Calculated properties

G0W0@ωB97X-D3(BJ)//ωB97X-D3(BJ) predicts that gaseous Be(OH)2 (name: dihydroxoberyllium) has a binding energy of occupied level 1 (counted from the highest, with levels of like energy grouped) of 12.2 eV.
G0W0@ωB97X-D3(BJ)//ωB97X-D3(BJ) gives gaseous HfMeF2 (name: difluoro(methyl)hafnium) (remark: not checked against measurements) a binding energy of occupied level 1 (counted from the highest, with levels of like energy grouped) of 7.6 eV, a binding energy of occupied level 2 (counted from the highest, with levels of like energy grouped) of 10.6 eV, a binding energy of occupied level 3 (counted from the highest, with levels of like energy grouped) of 14.1 eV, a binding energy of occupied level 4 (counted from the highest, with levels of like energy grouped) of 14.1 eV, a binding energy of occupied level 5 (counted from the highest, with levels of like energy grouped) of 14.7 eV and a binding energy of occupied level 6 (counted from the highest, with levels of like energy grouped) of 15.0 eV.
G0W0@ωB97X-D3(BJ)//ωB97X-D3(BJ) gives gaseous ScI2 (name: scandium diiodide) (remark: not checked against measurements) a binding energy of occupied level 1 (counted from the highest, with levels of like energy grouped) of 7.5 eV, a binding energy of occupied level 2 (counted from the highest, with levels of like energy grouped) of 9.8 eV, a binding energy of occupied level 3 (counted from the highest, with levels of like energy grouped) of 10.2 eV, a binding energy of occupied level 4 (counted from the highest, with levels of like energy grouped) of 11.2 eV, a binding energy of occupied level 5 (counted from the highest, with levels of like energy grouped) of 20.4 eV and a binding energy of occupied level 6 (counted from the highest, with levels of like energy grouped) of 38.2 eV.
G0W0@ωB97X-D3(BJ)//ωB97X-D3(BJ) predicts that gaseous CoO (name: cobalt monoxide) (remark: not checked against measurements) has a binding energy of occupied level 1 (counted from the highest, with levels of like energy grouped) of 8.4 eV, a binding energy of occupied level 2 (counted from the highest, with levels of like energy grouped) of 9.7 eV, a binding energy of occupied level 3 (counted from the highest, with levels of like energy grouped) of 10.3 eV, a binding energy of occupied level 4 (counted from the highest, with levels of like energy grouped) of 10.5 eV, a binding energy of occupied level 5 (counted from the highest, with levels of like energy grouped) of 10.6 eV and a binding energy of occupied level 6 (counted from the highest, with levels of like energy grouped) of 11.9 eV.
G0W0@ωB97X-D3(BJ)//ωB97X-D3(BJ) predicts that gaseous Rh(acac)3 (name: tris(acetylacetonato)rhodium) (remark: not checked against measurements) has a binding energy of occupied level 1 (counted from the highest, with levels of like energy grouped) of 7.9 eV, a binding energy of occupied level 2 (counted from the highest, with levels of like energy grouped) of 8.4 eV, a binding energy of occupied level 3 (counted from the highest, with levels of like energy grouped) of 8.5 eV, a binding energy of occupied level 4 (counted from the highest, with levels of like energy grouped) of 9.1 eV, a binding energy of occupied level 5 (counted from the highest, with levels of like energy grouped) of 9.5 eV and a binding energy of occupied level 6 (counted from the highest, with levels of like energy grouped) of 10.1 eV.
G0W0@ωB97X-D3(BJ)//ωB97X-D3(BJ) gives gaseous Al(OAc)2 (name: bis(acetato)aluminium) (remark: not checked against measurements) a binding energy of occupied level 1 (counted from the highest, with levels of like energy grouped) of 7.3 eV, a binding energy of occupied level 2 (counted from the highest, with levels of like energy grouped) of 11.8 eV, a binding energy of occupied level 3 (counted from the highest, with levels of like energy grouped) of 11.9 eV, a binding energy of occupied level 4 (counted from the highest, with levels of like energy grouped) of 12.4 eV, a binding energy of occupied level 5 (counted from the highest, with levels of like energy grouped) of 13.8 eV and a binding energy of occupied level 6 (counted from the highest, with levels of like energy grouped) of 14.4 eV.
G0W0@ωB97X-D3(BJ)//ωB97X-D3(BJ) gives gaseous HfMe2 (name: dimethylhafnium) (remark: not checked against measurements; the spin-orbit correction may lower a closed shell slightly too much) a binding energy of occupied level 1 (counted from the highest, with levels of like energy grouped) of 6.5 eV, a binding energy of occupied level 2 (counted from the highest, with levels of like energy grouped) of 9.6 eV, a binding energy of occupied level 3 (counted from the highest, with levels of like energy grouped) of 10.6 eV, a binding energy of occupied level 4 (counted from the highest, with levels of like energy grouped) of 13.9 eV and a binding energy of occupied level 5 (counted from the highest, with levels of like energy grouped) of 21.6 eV.
G0W0@ωB97X-D3(BJ)//ωB97X-D3(BJ) predicts that gaseous GaMe2(iPr) (name: isopropyldimethylgallium) has a binding energy of occupied level 1 (counted from the highest, with levels of like energy grouped) of 9.0 eV.
G0W0@ωB97X-D3(BJ)//ωB97X-D3(BJ) gives gaseous Hf(OiPr) (name: isopropoxohafnium) (remark: not checked against measurements) a binding energy of occupied level 1 (counted from the highest, with levels of like energy grouped) of 5.8 eV, a binding energy of occupied level 2 (counted from the highest, with levels of like energy grouped) of 6.4 eV, a binding energy of occupied level 3 (counted from the highest, with levels of like energy grouped) of 7.0 eV, a binding energy of occupied level 4 (counted from the highest, with levels of like energy grouped) of 10.9 eV, a binding energy of occupied level 5 (counted from the highest, with levels of like energy grouped) of 13.2 eV and a binding energy of occupied level 6 (counted from the highest, with levels of like energy grouped) of 13.9 eV.
G0W0@ωB97X-D3(BJ)//ωB97X-D3(BJ) gives gaseous YEt2(NH2) (name: amidodiethylyttrium) (remark: not checked against measurements) a binding energy of occupied level 1 (counted from the highest, with levels of like energy grouped) of 7.9 eV, a binding energy of occupied level 2 (counted from the highest, with levels of like energy grouped) of 8.2 eV, a binding energy of occupied level 3 (counted from the highest, with levels of like energy grouped) of 8.9 eV, a binding energy of occupied level 4 (counted from the highest, with levels of like energy grouped) of 11.7 eV, a binding energy of occupied level 5 (counted from the highest, with levels of like energy grouped) of 12.2 eV and a binding energy of occupied level 6 (counted from the highest, with levels of like energy grouped) of 12.8 eV.
G0W0@ωB97X-D3(BJ)//ωB97X-D3(BJ) predicts that gaseous PH(SiH3) (name: hydrido(silyl)phosphorus) (remark: not checked against measurements) has a binding energy of occupied level 1 (counted from the highest, with levels of like energy grouped) of 9.6 eV, a binding energy of occupied level 2 (counted from the highest, with levels of like energy grouped) of 10.2 eV, a binding energy of occupied level 3 (counted from the highest, with levels of like energy grouped) of 10.6 eV, a binding energy of occupied level 4 (counted from the highest, with levels of like energy grouped) of 12.2 eV, a binding energy of occupied level 5 (counted from the highest, with levels of like energy grouped) of 12.8 eV and a binding energy of occupied level 6 (counted from the highest, with levels of like energy grouped) of 13.1 eV.
G0W0@ωB97X-D3(BJ)//ωB97X-D3(BJ) gives gaseous W(O)Me (name: methyloxotungsten) (remark: not checked against measurements) a binding energy of occupied level 1 (counted from the highest, with levels of like energy grouped) of 7.9 eV, a binding energy of occupied level 2 (counted from the highest, with levels of like energy grouped) of 8.8 eV, a binding energy of occupied level 3 (counted from the highest, with levels of like energy grouped) of 9.2 eV, a binding energy of occupied level 4 (counted from the highest, with levels of like energy grouped) of 10.5 eV, a binding energy of occupied level 5 (counted from the highest, with levels of like energy grouped) of 11.0 eV and a binding energy of occupied level 6 (counted from the highest, with levels of like energy grouped) of 12.6 eV.